Simulation summary

Formula  Space group  Functional  Remark  Result
Fe10GaAl5  I422  DFT (r2SCAN)  -  elongation of the equilibrium crystal shape 1; degree of flatness of the equilibrium particle shape 1.03; average surface energy of the equilibrium crystal shape 1.80 J/m2; formation energy of a 5-nanometer particle 0.091 eV/atom; Wulff shape sphericity Ψ 0.97
KTi12Sn2Bi4Sb8  Pmm2  r2SCAN+rVV10  -  elongation of the equilibrium crystal shape 1; degree of flatness of the equilibrium particle shape 3.19; surface area fraction of the dominant form on the equilibrium crystal shape 60 %; average surface energy of the equilibrium crystal shape 0.57 J/m2; formation energy of a 5-nanometer particle -0.254 eV/atom; Wulff shape sphericity Ψ 0.73
NaLiSiB3  P-3m1  r2SCAN+rVV10  -  elongation of the equilibrium crystal shape 1; degree of flatness of the equilibrium particle shape 3.07; surface area fraction of the dominant form on the equilibrium crystal shape 56 %
CsCo20As6  Cm  DFT (r2SCAN)  -  elongation of the equilibrium crystal shape 1.01; degree of flatness of the equilibrium particle shape 4.88; surface area fraction of the dominant form on the equilibrium crystal shape 71 %; average surface energy of the equilibrium crystal shape 0.50 J/m2; formation energy of a 5-nanometer particle 0.130 eV/atom; Wulff shape sphericity Ψ 0.62
SrCaEr6Ir14Si14  P4mm  DFT (r2SCAN)  -  elongation of the equilibrium crystal shape 1; degree of flatness of the equilibrium particle shape 2.05; surface area fraction of the dominant form on the equilibrium crystal shape 49 %; average surface energy of the equilibrium crystal shape 1.52 J/m2; formation energy of a 5-nanometer particle -0.876 eV/atom; Wulff shape sphericity Ψ 0.83
RbSn2As2  P-3m1  r2SCAN+rVV10  with most of the surface rearranged  elongation of the equilibrium crystal shape 1.2; degree of flatness of the equilibrium particle shape 1; surface area fraction of the dominant form on the equilibrium crystal shape 48 %; average surface energy of the equilibrium crystal shape 0.39 J/m2; formation energy of a 5-nanometer particle -0.230 eV/atom; Wulff shape sphericity Ψ 0.90
KSr2YPtZn3  P-3m1  r2SCAN+rVV10  -  elongation of the equilibrium crystal shape 1; surface area fraction of the dominant form on the equilibrium crystal shape 68 %; average surface energy of the equilibrium crystal shape 0.35 J/m2
InSn3Bi  P21/m  r2SCAN+rVV10  with most of the surface rearranged  elongation of the equilibrium crystal shape 1.06; degree of flatness of the equilibrium particle shape 1.08; surface area fraction of the dominant form on the equilibrium crystal shape 18 %; average surface energy of the equilibrium crystal shape 0.49 J/m2; formation energy of a 5-nanometer particle 0.225 eV/atom; Wulff shape sphericity Ψ 0.96